Calculated properties

compound	system	method	remark	energy of the segregated solute minus that of the solute on a substitutional site in bulk RuAl [eV]
substitutional Ti at the Ru site of the Σ5 (310)[001] symmetric tilt grain boundary in CsCl-type RuAl	substituting for Ru 0.6 Å from the boundary plane, one solute atom per 0.84 nm²	r2SCAN	not checked against measurements	-0.49